Simulation summary

* Y2SiSe (space group R-3m, no. 166), (10-10) surface plane, film thickness 7.0 Å: PBEsol density of states within about 0.2 eV of the Fermi level 0.657 states/eV per atom
* Hf3IrAl3Si2 (space group P-62m), (10-10) surface, 22.7 Å film: optB88-vdW density of states within about 0.2 eV of the Fermi level 0.577 states/eV per atom
* VNi5 (space group Cmmm), (100) surface, 3.5 Å film: HSE06 density of states within about 0.2 eV of the Fermi level 0.860 states/eV per atom
* La4RhIn (space group C2/c, no. 15), (001) surface plane, film thickness 11.2 Å: HSE06 density of states within about 0.2 eV of the Fermi level 0.819 states/eV per atom
* ZrIrP (space group Pnma, no. 62), (100) surface plane, film thickness 13.0 Å: optB88-vdW density of states within about 0.2 eV of the Fermi level 0.401 states/eV per atom
* Ti3VC2N2 (space group C2/m, no. 12), (010) surface plane, film thickness 4.5 Å: r2SCAN (remark: doubtful: the average over energy may be far from the value at the Fermi level itself, and can even change the other way) density of states within about 0.2 eV of the Fermi level 0.410 states/eV per atom
* CrFeCo2 (space group I-4m2), (100) surface, 3.5 Å film: r2SCAN density of states within about 0.2 eV of the Fermi level 0.794 states/eV per atom, spin polarisation near the Fermi level -23.93 %, largest spin moment on one atom 3.693 μB
* IrCo5Ni (space group I4mm, no. 107): BLYP density of states within about 0.2 eV of the Fermi level 1.260 states/eV per atom, spin polarisation near the Fermi level -43.01 %, largest spin moment on one atom 1.638 μB
* Ru3Co (space group P63/mmc), (10-10) surface, 9.1 Å film: r2SCAN density of states within about 0.2 eV of the Fermi level 1.010 states/eV per atom, spin polarisation near the Fermi level 14.07 %, largest spin moment on one atom 1.669 μB
* WRh3 (space group Pmmn, no. 59), (100) surface plane, film thickness 8.6 Å: PBEsol density of states within about 0.2 eV of the Fermi level 1.086 states/eV per atom
* Au3Cu2Zn3 (space group P-62m, no. 189), (10-10) surface plane, film thickness 12.1 Å: HSE06 density of states within about 0.2 eV of the Fermi level 0.253 states/eV per atom
* VMo4GeSi2 (space group I4/mcm, no. 140), (101) surface plane, film thickness 8.6 Å: r2SCAN density of states within about 0.2 eV of the Fermi level 0.695 states/eV per atom